Within DFT (PBEsol), SnSiO4 (P2) ((001) biaxial strain, ε = +1%) is found to have a volume of 15.1 Å³/atom.
Within DFT (r2SCAN), Al2ScN3 (P3m1) (+4.5% uniaxial strain along [1-100]) is found to have a volume of 11.9 Å³/atom.